Computed values

r2SCAN+rVV10 run on YTe3 (Cmcm) finished: hyperbolic window width ΔE = 1.92 eV, C* (CIE L*C*h) = 24, lightness L* = 73, a* (+ red, − green) = 17, CIELAB yellow-blue coordinate b* = 16, lowest plasma energy ħω_p over all polarisations = 0.62 eV
DFT-r2SCAN run on BaBePb3 (Pm-3m) finished: hyperbolic window width ΔE = 0.00 eV, C* (CIE L*C*h) = 5, lightness L* = 89, a* (+ red, − green) = 2, CIELAB yellow-blue coordinate b* = 4, lowest plasma energy ħω_p over all polarisations = 6.09 eV
DFT-r2SCAN run on Sr2Pt (R-3m) finished: hyperbolic window width ΔE = 0.00 eV, C* (CIE L*C*h) = 29, lightness L* = 74, a* (+ red, − green) = 10, CIELAB yellow-blue coordinate b* = 28, lowest plasma energy ħω_p over all polarisations = 2.71 eV
DFT-r2SCAN run on Pd6Si2P (P-62m, #189) finished: hyperbolic window width ΔE = 0.00 eV, C* (CIE L*C*h) = 7, lightness L* = 81, a* (+ red, − green) = -3, CIELAB yellow-blue coordinate b* = 7, lowest plasma energy ħω_p over all polarisations = 4.02 eV